According to r2SCAN meta-GGA, ordered InSb0.25P0.75 in P-43m ((001) plane strained biaxially by +3%) has an E_strain of 12.18 meV/atom and an average in-plane stress (tensile positive) of 2.284 GPa. According to MACE-MPA-0 (machine-learned potential), Ni3Ru3Sc2C2 in P-4m2 ((001) plane strained biaxially by -1%) has an E_strain of 2.924 meV/atom and an average in-plane stress (tensile positive) of -3.834 GPa. According to DFT (PBEsol), rock-salt LuN (+1.6% biaxial strain parallel to (001), zero out-of-plane strain) has an E_strain of 9.540 meV/atom, an average in-plane stress (tensile positive) of 7.205 GPa and a mean density of states in a window of roughly ±0.2 eV centred on E_F of 0.035 states/eV per atom. At the DFT (PBEsol) level, LaYAl2O6 in I-42m (+1% uniaxial strain along [001], other dimensions held) shows an E_strain of 1.085 meV/atom and an applied uniaxial stress (σ > 0 for tension) of 3.738 GPa. According to Stillinger-Weber (force field), ordered HgSe0.8Te0.2 in I-4m2 (uniaxial strain ε = +2% along [001]) has an E_strain of 1.287 meV/atom and an applied uniaxial stress (σ > 0 for tension) of 0.713 GPa. At the PET-OMat-S (machine-learned potential) level, spinel In2CdSe4 (+2.4% [111] uniaxial strain, lateral dimensions fixed) shows an E_strain of 4.136 meV/atom and an applied uniaxial stress (σ > 0 for tension) of 1.970 GPa. At the r2SCAN+rVV10 level, 2H-MoTe2 in P63/mmc (-2% uniaxial strain along [11-20]) shows an E_strain of 4.190 meV/atom and an applied uniaxial stress (σ > 0 for tension) of -2.566 GPa. According to r2SCAN+D4, monoclinic BiBaO3 in C2/m ((100) plane strained biaxially by +3%) has an E_strain of 21.91 meV/atom and an average in-plane stress (tensile positive) of 6.964 GPa.